DFT results

Q: What does optB88-vdW give for SrSn2SbAs (C2/m)?
A: The mixing energy relative to SrSn2Sb2 and SrSn2As2 in the R-3m structure is 15.99 meV per atom.